{"compound": "MoAlB4", "space_group": "P6/mmm", "system": "-2.4% uniaxial strain along [1-100]", "method": "PET-OMat-S (machine-learned potential)", "remark": "without LO-TO splitting", "highest Γ-point phonon frequency [cm^-1]": 1000}
{"compound": "YP5", "space_group": "P21/m", "system": "+1.6% uniaxial strain along [010], other dimensions held", "method": "r2SCAN meta-GGA", "remark": "without LO-TO splitting", "highest Γ-point phonon frequency [cm^-1]": 499}
{"compound": "K3Ag3Bi2", "space_group": "No. 166", "method": "r2SCAN+D3(BJ)", "remark": "without LO-TO splitting", "highest Γ-point phonon frequency [cm^-1]": 179}
{"compound": "BaIr2Ni", "space_group": "No. 160", "method": "MACE-MPA-0 (machine-learned potential)", "remark": "without LO-TO splitting", "highest Γ-point phonon frequency [cm^-1]": 172}
{"compound": "HfPd2Cu", "space_group": "No. 123", "method": "DFT-LDA", "remark": "without LO-TO splitting", "highest Γ-point phonon frequency [cm^-1]": 208}
{"compound": "At2Cl", "space_group": "C2", "method": "DFT-LDA", "remark": "without LO-TO splitting", "highest Γ-point phonon frequency [cm^-1]": 243}
{"compound": "Cs2SnCl4Br2", "space_group": "No. 12", "method": "DFT-LDA", "remark": "without LO-TO splitting", "highest Γ-point phonon frequency [cm^-1]": 284}
{"compound": "TiMo7", "space_group": "No. 123", "system": "-1% (001) biaxial strain", "method": "r2SCAN meta-GGA", "remark": "without LO-TO splitting", "highest Γ-point phonon frequency [cm^-1]": 305}